{"formula": "Cs2YbI4", "sg": "I4/mmm", "xc": "r²SCAN+rVV10", "computed band gap [eV]": 0.99}
{"formula": "CsNa3O2", "sg": "R3m", "xc": "DFT (r2SCAN)", "density [g/cm³]": 3.37, "cohesive energy [eV/atom]": 2.84}
{"formula": "KPbBiF6", "sg": "P-6", "xc": "DFT (r2SCAN)", "volume [Å³ per atom]": 15.2}
{"formula": "Rb3Au3Sb2", "sg": "R-3m", "xc": "hybrid DFT (HSE06)", "computed least direct gap [eV]": 1.70}
{"formula": "CsLi3F4", "sg": "P-62c", "xc": "DFT (r2SCAN)", "volume [Å³ per atom]": 15.3}
{"formula": "Si: the Si(001) surface with 1 B, 2 Cl and 2 H added, structure e687b9", "xc": "PBEsol", "energy from the start [eV]": 1.23}
{"formula": "Co2FeGe", "sg": "Fm-3m", "xc": "DFT (LDA)", "volume [Å³ per atom]": 10.8}
{"formula": "CrZrO5", "sg": "P4/n", "xc": "r²SCAN+rVV10", "density [g/cm³]": 3.95, "energy above competing phases [meV/atom]": 72, "cohesive energy [eV/atom]": 5.97}